Calculations on PtNiSi₂ in Pmn2₁ (+1.6% equibiaxial strain in (100)) with DFT (PBE) yield a lattice parameter along the a axis of 3.451 Å, a cell length b of 5.489 Å, a lattice constant c of 5.929 Å, a mass density of 9.165 g/cc, an average nearest-neighbour interatomic distance of 2.373 Å and a minimum first-shell distance around Ni of 2.373 Å.

With DFT (PBE), we obtain for Mo6Fe11C5 in C2/m a largest local spin magnetic moment μ_spin of 1.900 μB.

Calculations on Ag2P in P6/mmm with MACE-MPA-0 (machine-learned potential) yield a V/N of 18 A^3/atom.

With DFT (PBE), we obtain for InGaScAlO₆ in R3 (+3% [0001] uniaxial strain) (remark: doubtful) a hole effective mass (harmonic mean over directions) of 1.834 m₀.